Calculated properties

When a (101)-oriented surface of Rh-Zn compound Rh5Zn [P4/mmm, tetragonal] (10.5-Å-thick slab) is calculated with DFT (LDA), the N(E) within ~0.2 eV of E_F is 1.404 states/eV per atom.

When BaCaAl4O8 (barium calcium aluminum oxide) [Pm, monoclinic] is calculated with DFT (PBEsol), the harmonic mean of the directional hole effective masses is 2.486 m_0, the median optical transition energy E_med is 11.04 eV and the formation energy referenced to the P21/m phases of CaAl2O4 and BaAl2O4 is 34.08 meV per atom.

When AuRhGeSeS3 [C2/m] is calculated with DFT (r2SCAN), the harmonic mean of the directional hole effective masses is 0.722 m_0 and the formation energy referenced to the Imma phases of AuRhGeS4 and AuRhGeSe4 is 6.510 meV per atom.

We ran revTPSS on a (11-20)-oriented surface of CdSnCl6 (cadmium tin chloride) [R-3, rhombohedral] (9.4-Å-thick slab) and found that its E_vac − E_VBM is 7.65 eV.

We ran PET-OMat-S+D3(BJ) (machine-learned potential) on silicon-site lithium (LiSi) (site 2 of 2) in moganite (silicon(IV) oxide) (site fraction 1/18) and found that its substitutional energy is 10.27 eV.

When a (001)-oriented surface of iron diantimonide [Pnnm, orthorhombic] (6.2-Å-thick slab) is calculated with DFT (PBEsol) (remark: doubtful), the E_surf is 1.29 J/m^2.

We ran EAM (force field) on the (001) surface of Co3Ni [Pmmn] (12.8 Å film) and found that its E_surf is 2.79 J/m^2.

We ran DFT (r2SCAN) on indium-site cadmium (CdIn) in Al2 In1 N1 P2 [Imm2, orthorhombic] (site fraction 1/5) and found that its lattice parameter a is 3.716 Å, its b lattice parameter is 11.08 Å, its length of lattice vector c is 5.333 Å, its ⟨d⟩ from the doped site to its 4 NNs is 2.447 Å and its relative change in mean atomic volume is 0.070 %.

We ran BEEF-vdW on a thin film exposing the (010) face of SrNiF4 (strontium nickel fluoride) (thickness t ≈ 7 Å (ordered-cell indices)) (remark: not the ground state) and found that its conduction band minimum below the vacuum level is 4.99 eV.

We ran DFT (PBEsol) on KInH (potassium indium hydride) [R-3m, rhombohedral] and found that its K_0 is 20 GPa.

When rock-salt stannous selenide [Fm-3m, cubic] is calculated with DFT (PBEsol) (remark: doubtful: the k-points may have missed a band edge, or a crossing of bands), the calculated HOMO-LUMO energy gap ΔE_HL is 0.024 eV.

When a (010)-oriented surface of HfTa2MoC4 (hafnium tantalum molybdenum carbide) [C2/m, monoclinic] (6.3-Å-thick slab) is calculated with rMS-RPBEl (remark: doubtful: it includes the strain energy of another functional's geometry), the E_surf is 3.04 J/m^2.

When a (100)-oriented surface of Mg-La-Ga-Al compound MgLaGa2Al [I-4m2, tetragonal] (10.8-Å-thick slab) is calculated with DFT (PBEsol), the E_vac − E_F is 3.92 eV.

When K1 Lu2 O1 P2 Rb1 [I4mm, tetragonal] is calculated with DFT (r2SCAN), the cell volume per atom is 24.8 Å^3/atom.

When the neutral copper vacancy (VCu) (next to 6 In and 3 Sc) in Sc-Cu-In compound ScCuIn [P31m, trigonal] (27 atoms/cell) is calculated with DFT (PBEsol), the N(E) within ~0.4 eV of E_F is 0.549 states/eV per atom.

When arsenic-site antimony (SbAs) in As1 Ga4 N3 [Pm, monoclinic] (site fraction 1/4) is calculated with DFT (PBEsol), the substitutional energy is 1.90 eV.

We ran EV93 on a (110)-oriented surface of Y-Ag-Al compound Y4AgAl3 [P4/mmm, tetragonal] (12.6-Å-thick slab) and found that its N(E) within ~0.2 eV of E_F is 0.698 states/eV per atom.

When nitrogen-site oxygen (ON) in Al2 N1 P1 [R3m, rhombohedral] (site fraction 1/7) is calculated with r2SCAN+D3(BJ), the calculated HOMO-LUMO energy gap ΔE_HL is 0.000 eV.

When a neutral Sb vacancy (site 2 of 2) in In3NPSb [Cm] (36-atom cell, from the pure elements) is calculated with r2SCAN+SOC (remark: doubtful: it includes the strain energy of another functional's geometry), the defect formation energy is 0.74 eV.

When the (100) surface of Co2Pd6Ni [Fmmm] (7.6 Å film) is calculated with DFT (PBEsol), the magnetization M is 0.77 Bohr magnetons per atom.

We ran hybrid DFT (HSE06) on the La-Sc-Ga compound LaSc2Ga2 [I4/mmm, tetragonal] and found that its N(E) within ~0.4 eV of E_F is 0.618 states/eV per atom.

We ran DFT (r2SCAN) on the (001) surface of PtPd8Sn2 [Immm] (5.9 Å film) (remark: doubtful) and found that its N(E) within ~0.2 eV of E_F is 0.718 states/eV per atom.

When the Ru-Rh compound Ru11Rh3 [P3m1, trigonal] is calculated with hybrid DFT (HSE06), the formation energy is 0.01 eV atom⁻¹.

When the neutral molybdenum vacancy (VMo) in Mo-Cu-Al compound MoCuAl2 [Cmmm, orthorhombic] (32 atoms/cell) is calculated with MS-B86bl, the N(E) within ~0.4 eV of E_F is 0.355 states/eV per atom.